Computed values

| Crystal | Symmetry | Case | Theory | Remark | Result |
|---|---|---|---|---|---|
| monoclinic Ga₂O₃ | - | Li_Ga–S_O pair, lowest formation energy configuration for each q | DFT (r2SCAN) | not checked against measurements | lowest principal value of the elastic dipole (positive if it expands the crystal) (charge -2, Fermi level at the valence band top) 10.1 eV; middle principal value of the elastic dipole (positive if it expands the crystal) (charge -2, Fermi level at the valence band top) 12.7 eV; highest principal value of the elastic dipole (positive if it expands the crystal) (charge -2, Fermi level at the valence band top) 16.4 eV |
| 4H-SiC | P63mc | Cl on C's site next to Ga on Si's site, in its lowest form at each charge | DFT (r2SCAN) | not checked against measurements | lowest principal value of the elastic dipole (positive if it expands the crystal) (charge 0) 16.6 eV; middle principal value of the elastic dipole (positive if it expands the crystal) (charge 0) 22.3 eV; highest principal value of the elastic dipole (positive if it expands the crystal) (charge 0) 27.3 eV |
| CaF2 | Fm-3m | Na on Ca's site next to Y on Ca's site, in its lowest form at each charge | DFT (r2SCAN) | the supercell may bias an open shell's anisotropy; not checked against measurements | lowest principal value of the elastic dipole (positive if it expands the crystal) (charge +1, Fermi level at the valence band top) -2.5 eV; middle principal value of the elastic dipole (positive if it expands the crystal) (charge +1, Fermi level at the valence band top) 2.4 eV; highest principal value of the elastic dipole (positive if it expands the crystal) (charge +1, Fermi level at the valence band top) 3.0 eV |
| ordered Hf₀.₅Zr₀.₅O₂ | #7 | Sc_Hf–Sc_Hf pair, chemically ordered alloy, most stable configuration at every charge state | DD-r2SCAN | not checked against measurements | lowest principal value of the elastic dipole (positive if it expands the crystal) (charge 0) -2.0 eV; middle principal value of the elastic dipole (positive if it expands the crystal) (charge 0) 7.0 eV; highest principal value of the elastic dipole (positive if it expands the crystal) (charge 0) 10.7 eV |
| quartz (SiO₂) | #154 | S_O–V_Si pair, lowest formation energy configuration for each q | DD-r2SCAN | not checked against measurements | lowest principal value of the elastic dipole (positive if it expands the crystal) (charge +2, Fermi level at the valence band top) -5.9 eV; middle principal value of the elastic dipole (positive if it expands the crystal) (charge +2, Fermi level at the valence band top) -1.9 eV; highest principal value of the elastic dipole (positive if it expands the crystal) (charge +2, Fermi level at the valence band top) 3.6 eV |
| wurtzite BeO | P63mc | B on Be's site next to interstitial H, in its lowest form at each charge | DFT (r2SCAN) | the pair may not be bound; not checked against measurements | lowest principal value of the elastic dipole (positive if it expands the crystal) (charge +2, Fermi level at the valence band top) -0.5 eV; middle principal value of the elastic dipole (positive if it expands the crystal) (charge +2, Fermi level at the valence band top) 0.0 eV; highest principal value of the elastic dipole (positive if it expands the crystal) (charge +2, Fermi level at the valence band top) 15.1 eV |
| InP | - | S_P–V_In pair, lowest formation energy configuration for each q | DFT (r2SCAN) | - | lowest principal value of the elastic dipole (positive if it expands the crystal) (charge -2, Fermi level at the valence band top) -8.6 eV; middle principal value of the elastic dipole (positive if it expands the crystal) (charge -2, Fermi level at the valence band top) -8.6 eV; highest principal value of the elastic dipole (positive if it expands the crystal) (charge -2, Fermi level at the valence band top) -7.4 eV |
| wurtzite AlN | P63mc | Mg on Al's site next to S on N's site, in its lowest form at each charge | DD-r2SCAN | not checked against measurements | lowest principal value of the elastic dipole (positive if it expands the crystal) (charge 0) 18.4 eV; middle principal value of the elastic dipole (positive if it expands the crystal) (charge 0) 24.1 eV; highest principal value of the elastic dipole (positive if it expands the crystal) (charge 0) 24.1 eV |
| ferroelectric orthorhombic HfO₂ | - | Si_Hf–Y_Hf pair, lowest formation energy configuration for each q | hybrid DFT (HSE06) | the pair may not be bound; not checked against measurements | lowest principal value of the elastic dipole (positive if it expands the crystal) (charge -3, Fermi level at the valence band top) 17.7 eV; middle principal value of the elastic dipole (positive if it expands the crystal) (charge -3, Fermi level at the valence band top) 20.7 eV; highest principal value of the elastic dipole (positive if it expands the crystal) (charge -3, Fermi level at the valence band top) 30.3 eV |
| α-Al2O3 | R-3c | Ga on Al's site next to Si on Al's site, in its lowest form at each charge | hybrid DFT (HSE06) | not checked against measurements | lowest principal value of the elastic dipole (positive if it expands the crystal) (charge -1, Fermi level at the valence band top) 8.1 eV; middle principal value of the elastic dipole (positive if it expands the crystal) (charge -1, Fermi level at the valence band top) 24.1 eV; highest principal value of the elastic dipole (positive if it expands the crystal) (charge -1, Fermi level at the valence band top) 24.1 eV |
| zincblende BN | - | Be_B–V_B pair, in the energetically most favorable arrangement on its migration route | DFT (r2SCAN) | the pair may not be bound; not checked against measurements | lowest principal value of the elastic dipole (positive if it expands the crystal) (charge -4, Fermi level at the valence band top) 17.6 eV; middle principal value of the elastic dipole (positive if it expands the crystal) (charge -4, Fermi level at the valence band top) 18.1 eV; highest principal value of the elastic dipole (positive if it expands the crystal) (charge -4, Fermi level at the valence band top) 18.3 eV |
| zircon-type ZrSiO₄ | - | La_Zr–Y_Zr pair, lowest formation energy configuration for each q | DD-r2SCAN | the supercell may bias an open shell's anisotropy; not checked against measurements | lowest principal value of the elastic dipole (positive if it expands the crystal) (charge -1, Fermi level at the valence band top) 34.8 eV; middle principal value of the elastic dipole (positive if it expands the crystal) (charge -1, Fermi level at the valence band top) 37.6 eV; highest principal value of the elastic dipole (positive if it expands the crystal) (charge -1, Fermi level at the valence band top) 44.7 eV |
| W | Im-3m | Ga on W's site next to a vacancy of W, in the lowest form on its migration path | DFT (PBEsol) | this method missed its lab check | lowest principal value of the elastic dipole (positive if it expands the crystal) -15.8 eV; middle principal value of the elastic dipole (positive if it expands the crystal) -11.9 eV; highest principal value of the elastic dipole (positive if it expands the crystal) -11.9 eV |
| wurtzite GaN | P63mc | In on Ga's site next to interstitial H, in its lowest form at each charge | hybrid DFT (HSE06) | not checked against measurements | lowest principal value of the elastic dipole (positive if it expands the crystal) (charge -1, Fermi level at the valence band top) 11.6 eV; middle principal value of the elastic dipole (positive if it expands the crystal) (charge -1, Fermi level at the valence band top) 12.4 eV; highest principal value of the elastic dipole (positive if it expands the crystal) (charge -1, Fermi level at the valence band top) 17.2 eV |
| β-Si₃N₄ | - | C_N–Ge_Si pair, lowest formation energy configuration for each q | hybrid DFT (HSE06) | the supercell may bias an open shell's anisotropy; not checked against measurements | lowest principal value of the elastic dipole (positive if it expands the crystal) (charge 0) 7.6 eV; middle principal value of the elastic dipole (positive if it expands the crystal) (charge 0) 14.3 eV; highest principal value of the elastic dipole (positive if it expands the crystal) (charge 0) 15.7 eV |
| rutile SnO₂ | - | Ga_Sn–Nb_Sn pair, lowest formation energy configuration for each q | DD-r2SCAN | not checked against measurements | lowest principal value of the elastic dipole (positive if it expands the crystal) (charge 0) -12.3 eV; middle principal value of the elastic dipole (positive if it expands the crystal) (charge 0) -10.8 eV; highest principal value of the elastic dipole (positive if it expands the crystal) (charge 0) -5.2 eV |